Calculated properties

Task: estimate the r²SCAN+rVV10 result for C12H10CuN2O8 [#2].
Answer: separation of the two highest valence bands in the VBM spin channel 0.03 eV

Task: estimate the r2SCAN meta-GGA result for Fr2AmO4 [#139].
Answer: energy above the convex hull 0.0 meV atom⁻¹, density 8.32 g/cm^3 and spin-orbit-corrected formation energy per atom -2.172 eV/atom

Task: estimate the r²SCAN+rVV10 result for KCdP [#129].
Answer: distance between the nearest cadmium and phosphorus atoms 2.72 Å and distance between the nearest potassium and phosphorus atoms 3.35 Å

Q: What does r2SCAN meta-GGA give for Ru2InP [#59]?
A: The average partial charge on ruthenium by Bader partitioning is -0.19 e, the average partial charge on indium by Bader partitioning is 0.46 e and the average partial charge on phosphorus by Bader partitioning is -0.09 e.

Task: estimate the r2SCAN meta-GGA result for Nb3Mn8Ga [#156].
Answer: compression modulus 88 GPa

Q: What does r2SCAN meta-GGA give for CaRhF6 [#12]?
A: The m*_DOS (electrons) is 36 m₀, the electron effective density of states (Nc) at 300 K is 5.4e+21 per cm³, the energy separation to the next conduction band of the same spin is 2.16 eV, the m_h* is 15 m₀, the DOS effective mass m*_DOS (holes) is 12 m₀ and the N_v at 300 K is 1e+21 per cm³.

Q: What does r2SCAN meta-GGA give for NaPrP2S6 [#14]?
A: The energy separation between the two highest valence bands is 0.00 eV.

Task: estimate the r2SCAN meta-GGA result for Rh3Ir [#123].
Answer: volume-normalized absorption cross section of a small nanosphere in water (400–700 nm) 6.3 μm²/μm³ and volume-normalized absorption cross section of a small nanosphere in water (700–1350 nm) 1.5 μm²/μm³

Q: What does r²SCAN+rVV10 give for Na2LaTmTe4 [#10]?
A: The electron effective mass along b is 0.45 m₀, the effective mass of conduction electrons along a direction inclined 8° to the reciprocal lattice vector a* is 0.46 m₀ and the electron effective mass at 8° from the c axis is 0.75 m₀.

Task: estimate the r2SCAN meta-GGA result for Sc2MnRu3 [#194].
Answer: magnetization M 0.0 μB/atom

Q: What does r2SCAN meta-GGA give for Co2RhPt [#123]?
A: The volume per atom is 13 Å³/atom.

Task: estimate the r²SCAN+rVV10 result for TiTaSe4 [#12].
Answer: DOS at E_F with SOC 0.39 per eV per atom

Task: estimate the r²SCAN+rVV10 result for Ba2MnTe2F2 [#115].
Answer: magnetization M 0.0 μB/atom

Task: estimate the r2SCAN meta-GGA result for TiCuAuIn [F-43m].
Answer: volume per atom 17 Å³/atom

Q: What does r2SCAN meta-GGA give for BaMg3Ga2 [#71]?
A: The volume-normalized absorption cross section of a small nanosphere in water (400–700 nm) is 11 μm²/μm³ and the volume-normalized absorption cross section of a small nanosphere in water (700–1350 nm) is 3.8 μm²/μm³.

Task: estimate the r2SCAN meta-GGA result for Ca2PtCuN [#123].
Answer: DOS at E_F with SOC 0.12 per eV per atom and atomization energy per atom with SOC 4.28 eV/atom